When Al3P2As (space group I-4m2) is calculated with PBEsol, the hole mass (harmonic mean over directions) is 0.306 m_e, the shear modulus (Hill average) is 43.55 GPa, the Young's modulus (Hill average) is 111.0 GPa, the elastic constant C11 is 149.0 GPa and the elastic constant C12 is 34.87 GPa.
When rhombohedral Li2MgZnN2 (space group No. 160) is calculated with PBEsol, the hole mass (harmonic mean over directions) is 0.462 m_e, the shear modulus (Hill average) is 86.72 GPa, the Young's modulus (Hill average) is 206.7 GPa, the elastic constant C11 is 223.6 GPa and the elastic constant C12 is 49.43 GPa.
We ran BLYP on B1 BaTe and found that its hole mass (harmonic mean over directions) is 0.381 m_e.
When orthorhombic CaAl2Se3S (space group No. 37) is calculated with TPSS, the hole mass (harmonic mean over directions) is 0.661 m_e.
We ran LDA on CsKAg2Te2 (space group P-3m1) and found that its hole mass (harmonic mean over directions) is 0.100 m_e.
We ran MS-PBEl on monoclinic Sc3In3AlGaN8 (space group No. 10) (remark: doubtful) and found that its hole mass (harmonic mean over directions) is 0.523 m_e.
When tetragonal NaCaBN2 (space group No. 119) is calculated with LDA (remark: doubtful), the hole mass (harmonic mean over directions) is 3.608 m_e.
When monoclinic Rb2LiIrI5Br (space group No. 8) is calculated with vdW-DF2 (remark: doubtful), the hole mass (harmonic mean over directions) is 2.135 m_e.
When Mo3WN8 (space group P-6m2) is calculated with PBEsol, the hole mass (harmonic mean over directions) is 0.420 m_e, the shear modulus (Hill average) is 225.3 GPa, the Young's modulus (Hill average) is 559.2 GPa, the elastic constant C11 is 569.7 GPa, the elastic constant C12 is 187.9 GPa and the elastic constant C13 is 205.4 GPa.
We ran r2SCAN+D3(BJ) on triclinic CdIn2TeSSe2 (space group No. 1) and found that its hole mass (harmonic mean over directions) is 0.320 m_e and its energy of mixing from CdIn2S2Se2 and CdIn2Te2Se2 in the C2 structure is 3.805 meV/atom.
We ran rSCAN on tetragonal LiMgTlF4 (space group No. 107) and found that its hole mass (harmonic mean over directions) is 1.247 m_e.
We ran MGGAC on rhombohedral ZnAlAsS (space group No. 160) and found that its hole mass (harmonic mean over directions) is 0.367 m_e.